Calculated properties

Li$_2$WO$_3$(TeO$_3$) in No. 14 was studied in LAK, where its formation energy equals -2.08 eV/atom. In the lab, FeF2 (P42/mnm) shows a formation enthalpy of -2.457 eV/atom (298 K). Within DFT (r2SCAN), rutile FeF2 in P42/mnm is found to have a formation energy of -2.35 eV/atom.